Calculations on chalcopyrite-type BeP<sub>2</sub>Si with r2SCAN yield a clamped-ion permittivity ε<sub>∞</sub> computed with the r2SCAN functional of 8.68.

With r²SCAN+D4, we obtain for AgBr<sub>3</sub>Hg (#11) an E of 14 GPa.

Calculations on BC<sub>4</sub>CuN<sub>4</sub> (#215) with HSE06 yield a computed bandgap of 4.8 eV.

Calculations on Ba<sub>3</sub>In<sub>2</sub>O<sub>11</sub>Zn<sub>5</sub> (#216) with r2SCAN yield a ρ of 6.38 g/cc, a decomposition energy (negative if stable) of -20 meV per atom and a cohesive energy per atom of 4.43 eV per atom.

With r2SCAN, we obtain for O<sub>24</sub>Ra<sub>8</sub>Ti<sub>7</sub>Zr (#107) an E<sub>f</sub> of -3.3 eV per atom.

With r2SCAN, we obtain for Bi<sub>2</sub>MoO<sub>6</sub> (111) (#41) an E<sub>surf</sub> of 0.6 J m-2.

With r2SCAN, we obtain for TaRhSi (Pnma) an rms electron velocity at the Fermi level of 3.06 10⁵ m/s, a plasma frequency ω<sub>p</sub> along a of 1.60 eV, a ħω_p,b of 1.95 eV and a c-axis plasma frequency of 1.60 eV.

With r2SCAN, we obtain for CuZn<sub>5</sub>Zr (#62) a B<sub>0</sub> of 116 GPa.

With r2SCAN, we obtain for V<sub>O</sub><sup>×</sup> in O<sub>4</sub>RuTa (#109) (under oxygen-rich conditions) a ΔE<sub>f</sub> of 4.8 eV.

With HSE06, we obtain for In<sub>2</sub>S<sub>2</sub>Te (#109) a computed bandgap of 2.5 eV.

With r2SCAN, we obtain for Y16Hf15SbO56 (R-3m) a net magnetic moment μ of 0.0 μB per atom.

Calculations on BaO<sub>6</sub>Ta<sub>2</sub> (#162) with r²SCANh yield a computed smallest direct band-gap energy E<sub>g</sub>,dir of 5.89 eV, a ρ of 7.04 g/cc and a decomposition energy (negative if stable) of 16 meV per atom. Experiment gives BaO6Ta2 (hexagonal, P6/mmm) a density of 7.65 g/cm³ (experimental density). Experiment gives BaO6Ta2 (tetragonal, P4/mbm) a band gap of 3.8 eV.

Calculations on V5GaC2 (Immm) with r²SCANh yield an E<sub>f</sub> of -0.5 eV per atom.

With r²SCAN, averaged at 300 K, over all directions, we obtain for CdN<sub>2</sub>Si (#33) an average hole effective mass of 1.08 m_0.

Calculations on AsCsNiO<sub>4</sub> (#148) with HSE06 yield a volume per atom of 17 Å3/atom.

With r2SCAN, we obtain for zinc-blende PoZn (110) (remark: on (110), nearest to Po and Zn) an adsorption energy ΔE<sub>ads</sub> of CH<sub>4</sub> dissociated into neighboring fragments, calculated with r2SCAN of 1.68 eV.

Calculations on HfNiSi (210) (#62) with the study of adsorption in HSE06+D4 (starting from r²SCAN's structures) yield an E<sub>ads</sub>(S) from HSE06+D4 of -2.54 eV.

Calculations on brownmillerite Sr2In2O5 (Ima2) with r²SCAN+rVV10 yield a DOS effective mass of electrons m<sub>de</sub> of 0.33 m_0, a density of states effective mass of holes m<sub>dh</sub> of 1.98 m_0, a minimum CB to CB+1 separation ΔE<sub>min</sub> around the CBM of 2.73 eV, an effective electron mass m<sub>n</sub>* in the direction of lowest mass of 0.33 m_0, a largest principal value of the conduction-band effective mass tensor of 0.35 m_0 and a splitting between the spin-up and spin-down conduction band minima of 0.00 eV.

With r²SCAN, against HSE06's band edges, we obtain for P<sub>S</sub> in Be<sub>2</sub>MgS<sub>3</sub> (#9) a donor CTL below the CB minimum of 2.83 eV, an acceptor level above the VBM of 1.80 eV and a trap depth of the deepest defect level, relative to the nearest band edge of 1.80 eV.

With r²SCAN+rVV10, we obtain for HgTl<sub>6</sub> (#148) a B<sub>0</sub> of 37 GPa.

With r2SCAN, we obtain for Cu<sub>3</sub>O<sub>19</sub>Ta<sub>7</sub> (#176) an E<sub>f</sub> of -2.7 eV per atom.

Calculations on La<sub>2</sub>O<sub>9</sub>SiTi<sub>2</sub> (#14) with the study of doping limits (r²SCAN, against HSE06's band edges) yield an n-type dopability limit below the conduction-band minimum (CBM) of 0.21 eV and a p-type pinning energy relative to the VBM of 1.54 eV.

Calculations on CdCu<sub>2</sub>SSiTe<sub>3</sub> (010) (#8) with r2SCAN (remark: on (010), next to Cu) yield an energy barrier for H<sub>2</sub> dissociation from the molecularly adsorbed state (r²SCAN) of 0.68 eV, a r2SCAN H<sub>2</sub>(g) dissociative chemisorption barrier of 0.605 eV and an E<sub>TS</sub> for H<sub>2</sub> dissociation in r2SCAN of 0.61 eV.

With r²SCAN+rVV10, we obtain for olivine GeLiO<sub>4</sub>Sc an electron effective mass of 0.64 m_0.

Calculations on Sc2PdIn (Fm-3m) with r2SCAN yield a net magnetic moment μ of 0.0 μB per atom.

With r2SCAN, we obtain for CdGeLi<sub>2</sub>S<sub>4</sub> (010) (#31) an E<sub>surf</sub> of 0.3 J m-2.

Calculations on Au<sub>2</sub>Y<sub>2</sub>Zn<sub>15</sub> (0001) (#166) with RPBE yield a non-dissociative CO adsorption energy with the RPBE functional of -0.64 eV.

With r²SCAN+rVV10, we obtain for Br<sub>3</sub>LiSn (#161) a ρ of 4.22 g/cc, a decomposition energy (negative if stable) of 25 meV per atom and a cohesive energy per atom of 3.08 eV per atom.

With RPBE, we obtain for Pd<sub>13</sub>Se<sub>2</sub> (001) (#2) (remark: on (001), next to Pd) an activation barrier E<sub>a</sub> for dissociating gaseous H<sub>2</sub> on the surface, calculated with the RPBE functional of 0.01 eV, a dissociation barrier of adsorbed H<sub>2</sub> (RPBE) of 0.21 eV, a RPBE transition-state energy for H<sub>2</sub> dissociation of 0.01 eV and a final-state energy E<sub>FS</sub> for H<sub>2</sub> dissociation (adjacent fragments, RPBE) of -0.47 eV.

Calculations on As<sub>2</sub>SSc<sub>3</sub> (#71) with PBEsol yield a computed bandgap of 0.0 eV.

With the study of a defect (r²SCAN+rVV10, against HSE06's band edges), we obtain for Hf<sub>W</sub> in 2H-S<sub>2</sub>W (#194) a mid-gap defect formation energy in the most favourable chemical-potential limit of 1.16 eV.

Calculations on AgGaMgTe<sub>3</sub> (106) (#122) with r2SCAN yield an E<sub>surf</sub> of 0.4 J m-2.